* IrMo<sub>3</sub> (310) (Pm-3n): r²SCAN work function 4.40 eV